First-principles data

[GAM] Mg2Al2S2Se3, neutral V_Se defect (3-fold site) in a sheet, 36 atoms per supercell, pure elements as reference (remark: doubtful: it includes the strain energy of another functional's geometry): formation enthalpy = 3.53 eV
[r²SCAN] Sn7Si9 in Cm, neutral V_Si defect (site 4 of 9), simulation box of 48 atoms: maximum change in position of a host atom = 2.116 angstrom
[r²SCAN+D3(BJ)] β-CuCNS in P6_3mc, Ta_Cu defect, 1 of 8 replaced (remark: doubtful: differences from other cells or methods may come from unequal k-meshes, smearings or other settings): maximum spin magnetic moment on a single atom = 0.506 Bohr magnetons
[PBEsol] FeTlO3 in R-3 (remark: not the ground state): magnetic moment = 0.46 μB/atom
[SevenNet-0 (machine-learned potential)] VMoMnFeAl in R3m: E_form = -0.23 eV per atom
[HSEsol] AlGeP in P3m1, (11-20) surface, 5.9 Å film: computed Eg = 0.00 eV
[PBEsol] TaFeGe in P-62m: bulk elastic modulus = 237 GPa
[r²SCAN+rVV10] Mo2TiSe3Te3 in Cm: electronic DOS in a window of about ±0.4 eV centered on the Fermi energy = 0.332 states/eV per atom
[HSE06] Hf3ZrRu4 in Pmmm, neutral V_Hf defect (site 2 of 2), simulation box of 32 atoms: electronic DOS in a window of about ±0.4 eV centered on the Fermi energy = 0.218 states/eV per atom
[optB86b-vdW] stannite Cu2HgSiTe4: computed energy gap between occupied and unoccupied states = 0.027 eV
[r²SCAN] RuWO5 in Pmma, neutral V_O defect (next to 2 O, 1 Ru and 2 W), simulation box of 28 atoms: mean outward displacement of first-shell atoms from the defect site = -0.070 angstrom, maximum change in position of a host atom = 0.290 angstrom
[PBEsol] In2AlPAs2 in I-4m2 (remark: without LO-TO splitting): highest phonon wavenumber at q = 0 (without LO–TO splitting) = 354 cm⁻¹
[MS1] La2Pt3AgSi4 in P-4m2, neutral Si_Pt defect (5-fold site), 40 atoms per supercell, pure elements as reference (remark: doubtful: it includes the strain energy of another functional's geometry): formation enthalpy = 2.19 eV
[r²SCAN] Zr4PtAg in P4/mmm, Ni_Pt defect, 1 of 4 replaced: electronic DOS in a window of about ±0.4 eV centered on the Fermi energy = 0.602 states/eV per atom
[HSE06] Mn4GeS8 in F-43m, (001) face, 13.9 Å thin film: magnetic moment = 1.22 μB/atom
[HSE12s] Ti2VMoC4 in R3m: electronic DOS in a window of about ±0.2 eV centered on the Fermi energy = 0.356 states/eV per atom
[PBEsol] TiNi6Zn in P4/mmm, Cu_Ni defect (site 2 of 2), 1 of 24 replaced: ΔE_sub = 0.17 eV
[r²SCAN] D022 TaAl3, La_Ta defect, 1 of 9 replaced: ΔE_sub = 2.33 eV
[HSE12s] ScZr2Ni2 in P4/mbm, (100) face, 7.3 Å thin film: computed Eg = 0.00 eV
[r²SCAN] Sr3Pd3Si in P-1, neutral V_Sr defect (next to 5 Pd and 3 Si), simulation box of 28 atoms: electronic DOS in a window of about ±0.4 eV centered on the Fermi energy = 0.425 states/eV per atom
[HSE06] CdCN2 in I-42d, (110) surface, 3.4 Å film: computed Eg = 3.70 eV
[PBEsol] TiNb3CN3 in Pm-3m, S_C defect, 1 of 4 replaced: ΔE_sub = 1.33 eV
[r²SCAN+rVV10+SOC] Tl4ZrTe4 in C2/m, I_Te defect (next to 4 Tl and 2 Zr), 1 of 12 replaced (remark: doubtful: it includes the strain energy of another functional's geometry): ΔE_sub = -0.29 eV
[r²SCAN-L] MoAl5 in P6322: electronic DOS in a window of about ±0.4 eV centered on the Fermi energy = 0.205 states/eV per atom